Computed values

Al4SnO8 (C2/m), neutral Al vacancy (4-fold site), 26-atom cell, from the pure elements / PBEsol / defect formation energy: 12.40 eV
ordered Ta1.5Nb0.5O5 (Pm, #6), neutral O-site vacancy (site 8 of 10), pure-element reservoirs, 28-atom supercell / PBEsol / defect formation energy: 5.94 eV
TaMoS4 (P-6m2, #187), neutral Ta-site vacancy, pure-element reservoirs, 24-atom supercell / r2SCAN+rVV10 (remark: doubtful: it includes the strain energy of another functional's geometry) / defect formation energy: 5.64 eV
Ti3Zn3N (Fd-3m), neutral Ti vacancy, 28-atom cell, from the pure elements / PBEsol / defect formation energy: 3.46 eV
PbCdSeTe (R3m), neutral Te-on-Cd antisite, 28-atom cell, from the pure elements / LDA / defect formation energy: 1.63 eV
MoSeTe (P-6m2), neutral Se-on-Mo antisite (next to 6 Se), 24-atom cell, from the pure elements / PET-OMat-S (machine-learned potential) (remark: doubtful: it includes the strain energy of another functional's geometry) / defect formation energy: 4.15 eV
ordered Ta0.5Nb0.5C (R-3m, #166), neutral Ta-site vacancy, pure-element reservoirs, 28-atom supercell / PBEsol / defect formation energy: 4.56 eV
ordered Hf0.5Zr0.5N (P4/mmm, #123), neutral Zr-on-Hf antisite, pure-element reservoirs, 32-atom supercell / PET-MAD-S 1.6 (machine-learned potential) / defect formation energy: -0.20 eV
ZrPtSi2 (Pmc21, #26), neutral Zr-site vacancy, pure-element reservoirs, 32-atom supercell / PBEsol / defect formation energy: 2.39 eV
InGaAlSb3 (P3m1), neutral Al vacancy, 24-atom cell, from the pure elements / r2SCAN (remark: doubtful: it includes the strain energy of another functional's geometry) / defect formation energy: 2.37 eV
ordered KTa0.5Nb0.5O3 (P4/mmm, #123), neutral Ta-site vacancy, pure-element reservoirs, 40-atom supercell / PBEsol / defect formation energy: 18.09 eV
Cs2CoNiCl6 (P-3m1), neutral Cl vacancy, 30-atom cell, from the pure elements / PBEsol (remark: doubtful: it includes the strain energy of another functional's geometry) / defect formation energy: 2.19 eV
SrMg2 (P63/mmc, #194), neutral O interstitial defect, Mg-rich environment, 36 atoms per supercell / LDA / defect formation energy: -5.14 eV
ordered In0.5Al0.5P (R3m, #160), neutral Al-site vacancy (site 3 of 4), pure-element reservoirs, 48-atom supercell / r2SCAN+D3(BJ)-ATM (remark: doubtful: it includes the strain energy of another functional's geometry) / defect formation energy: 5.42 eV
W2B (ditungsten boride) (I4/mcm, #140), neutral B-site vacancy, W-rich environment, 24 atoms per supercell / PBEsol / defect formation energy: 1.11 eV
ordered Hf0.5Ti0.5MoSi2 (C2/m, #12), neutral Mo-on-Ti antisite, pure-element reservoirs, 32-atom supercell / PBEsol / defect formation energy: 0.88 eV